First-principles data

1. epitaxial Al0.25Ga0.75N on GaN(0001) with no misfit strain relaxation, N vacancy (charge +3; 1.6 Å into the Al0.25Ga0.75N from the interface at the N face (000-1) of GaN; nearest its centre are Al at 2.4 Å, Ga at 2.4 Å and Ga at 2.4 Å) in a stack: PBEsol on HSE06 geometries (remark: atoms' shifts narrowly missed their lab check; one small model of the interface; the alloy is an ordered stand-in) initial-state shift in the 2p binding energy of one aluminum atom caused by the defect centered 2.4 Å away 1.70 eV, defect-induced Ga 2p XPS binding energy shift in the initial-state approximation, averaged over 2 atoms located 2.4 Å from the center of the defect 1.92 eV, initial-state shift in the 2p binding energy of one gallium atom caused by the defect centered 2.5 Å away 1.71 eV, mean initial-state N 1s core-level shift (CLS) in binding energy due to the defect for 2 atoms at 3.1 Å from its centre (lower in value of 2 inequivalent sets there) 1.16 eV, defect-induced ΔEB(N 1s) (initial state, one atom 3.1 Å from the defect center, higher of 2 distinct values there) 1.23 eV, mean initial-state N 1s core-level shift (CLS) in binding energy due to the defect for 3 atoms at 3.2 Å from its centre (lower in value of 2 inequivalent sets there) 1.18 eV
2. amorphous Al2O3 on amorphous InGaZn4O7, O vacancy with added F (charge +1; 0.3 Å into the amorphous Al2O3 from the interface; nearest its centre are F at 0.0 Å, Al at 1.8 Å and Zn at 2.1 Å) in a stack: PBEsol on HSE06 geometries (remark: atoms' shifts narrowly missed their lab check; one small model of the interface) initial-state shift in the 2p binding energy of one aluminum atom caused by the defect centered 1.8 Å away 0.36 eV, initial-state shift in the 2p binding energy of one zinc atom caused by the defect centered 2.1 Å away 0.39 eV, initial-state shift in the 2p binding energy of one zinc atom caused by the defect centered 2.2 Å away 0.23 eV, initial-state shift in the 1s binding energy of one oxygen atom caused by the defect centered 2.5 Å away 0.40 eV, initial-state O 1s core-electron binding energy shift (ΔCEBE) induced by the defect on one atom lying 2.8 Å from its centre, the lower in value of 2 classes at that radius 0.17 eV, defect-induced ΔEB(O 1s) (initial state, one atom 2.8 Å from the defect center, higher of 2 distinct values there) 0.30 eV